Calculated properties

When the Ta_{Hf}–Sc_{Hf} center in monoclinic HfO2 (charge +1, spin 1/2, about C1 symmetry, nucleus: Hf with 7 O at 2.04 to 2.21 Å, 2.14 Å from the atom with the most spin) is calculated with DD-PBE0 on HSE06 geometries (remark: the isotropic part lacks core polarization), the ¹⁷⁷Hf isotropic hyperfine parameter a_iso is -18.4 MHz and the dipolar ¹⁷⁷Hf hyperfine coupling constant T (A∥ = a_iso + 2T) is -0.77 MHz.